First-principles data

formula, symmetry, case, method, remark, result
Cu₂Se₃O₁₀, P1, -, r²SCAN+U+rVV10, -, maximum local magnetic moment 0.74 μ_B; μ_0M 0.00 T; energy by which FM order is favored over the best competing order -9 meV per magnetic atom
Mg₃Ba₃Li₂K₄H₁₈, P-3m1, -, "r²SCAN+U ΔSCF, scaled to measurement", in a strongly distorted host, "estimated E_abs (Ce³⁺, lowest 4f→5d) 2.35 eV"
BiGaS3, Pm, -, QSGW, -, theoretical energy gap 3.19 eV
Ga₂Fe₂La₂Sr₄O₁₃, Cmmm, -, r²SCAN+U, -, magnetization M 0.00 μB per atom
Zr₃ScSi₄Te₄, P4mm, -, DFT-PBEsol, -, calculated density 6.40 g cm⁻³; energy above the convex hull of competing phases 33 meV per atom; total DOS at the Fermi energy 0.36 per eV per atom
ZrHfSr₂O₆, R-3, -, PBE0, -, theoretical energy gap 6.27 eV
MoTi₇Lu₁₅LiO₄₀, P1, -, DFT (r2SCAN), -, shear modulus 51 GPa; Young's modulus of elasticity 134 GPa
NaScHfSe4, P21/m, (001) surface, DFT (r2SCAN), may be polar, surface formation energy 0.56 J/m2